Ir9Pt (P-6m2) was studied in GFN1-xTB (tight binding) (remark: without LO-TO splitting), where its highest-frequency Γ mode without LO–TO splitting equals 118 cm^-1.
Within HSE06, Pt5Ag (P-62m) (remark: without LO-TO splitting) is found to have a highest-frequency Γ mode without LO–TO splitting of 185 cm^-1.
Within MACE-MPA-0 (machine-learned potential), Ta3Bi4 (I4/mmm) (remark: without LO-TO splitting) is found to have a highest-frequency Γ mode without LO–TO splitting of 103 cm^-1.
Within PBEsol, Pt3Pd2Cu (P-3m1) (remark: without LO-TO splitting) is found to have a highest-frequency Γ mode without LO–TO splitting of 247 cm^-1.
Cs2BaZn2Se4 (C2/m) was studied in BEEF-vdW (remark: without LO-TO splitting), where its highest-frequency Γ mode without LO–TO splitting equals 220 cm^-1.
NbFe2Si (Fm-3m) was studied in PBEsol (remark: without LO-TO splitting), where its highest-frequency Γ mode without LO–TO splitting equals 312 cm^-1.
A sheet of AlSe (+2% biaxial strain in its plane) was studied in r2SCAN (remark: without LO-TO splitting), where its highest-frequency Γ mode without LO–TO splitting equals 452 cm^-1.
Within MACE-MPA-0 (machine-learned potential), Ba2OsAs2 (I4/mmm) (remark: without LO-TO splitting) is found to have a highest-frequency Γ mode without LO–TO splitting of 284 cm^-1.
Within HSE06, TiTaCo5Pt (Pmm2) (remark: without LO-TO splitting) is found to have a highest-frequency Γ mode without LO–TO splitting of 305 cm^-1.
Within MACE-MPA-0 (machine-learned potential), CaAu5Pb2 (Immm) (remark: without LO-TO splitting) is found to have a highest-frequency Γ mode without LO–TO splitting of 152 cm^-1.
Within PBEsol, Pb4SSe2Te (P4mm) (remark: without LO-TO splitting) is found to have a highest-frequency Γ mode without LO–TO splitting of 189 cm^-1.
TiNiSi4 (F222) was studied in PBEsol (remark: without LO-TO splitting), where its highest-frequency Γ mode without LO–TO splitting equals 451 cm^-1.
Within PBEsol, zinc metasilicate (R32) (remark: without LO-TO splitting) is found to have a highest-frequency Γ mode without LO–TO splitting of 795 cm^-1.
Within PBEsol, ScMnFe2C (P4/mmm) (remark: doubtful; without LO-TO splitting) is found to have a highest-frequency Γ mode without LO–TO splitting of 686 cm^-1.
PbHg2ZnTe4 (P-4m2) was studied in PBEsol (remark: without LO-TO splitting), where its highest-frequency Γ mode without LO–TO splitting equals 168 cm^-1.
Within PET-OMat-S (machine-learned potential), Y4Zn3Ga (R-3m) (remark: without LO-TO splitting) is found to have a highest-frequency Γ mode without LO–TO splitting of 154 cm^-1.
Within PBEsol, YFeIrSi2 (I-4m2) (remark: without LO-TO splitting) is found to have a highest-frequency Γ mode without LO–TO splitting of 443 cm^-1.
Within PET-MAD-S 1.6+D3(BJ) (machine-learned potential), K2Na2PoSe (P4/nmm) (remark: without LO-TO splitting) is found to have a highest-frequency Γ mode without LO–TO splitting of 219 cm^-1.
Within PET-MAD-S 1.6+D3(BJ) (machine-learned potential), Al7PSb6 (I-4m2) (remark: without LO-TO splitting) is found to have a highest-frequency Γ mode without LO–TO splitting of 388 cm^-1.
SeF6 (Im-3m) (at 6 GPa) was studied in HSE06+D3 (remark: without LO-TO splitting), where its highest-frequency Γ mode without LO–TO splitting equals 791 cm^-1.
Within MACE-MPA-0 (machine-learned potential), TaCr2C2 (R-3m) (remark: without LO-TO splitting) is found to have a highest-frequency Γ mode without LO–TO splitting of 616 cm^-1.
Ta2VRu3 (P6_3/mmc) was studied in MACE-MPA-0 (machine-learned potential) (remark: without LO-TO splitting), where its highest-frequency Γ mode without LO–TO splitting equals 329 cm^-1.
Within SevenNet-l3i5 (machine-learned potential), terbium oxysulfide (I4/mmm) (remark: without LO-TO splitting) is found to have a highest-frequency Γ mode without LO–TO splitting of 543 cm^-1.
Within MACE-MPA-0 (machine-learned potential), UCo2In (Fm-3m) (remark: without LO-TO splitting) is found to have a highest-frequency Γ mode without LO–TO splitting of 157 cm^-1.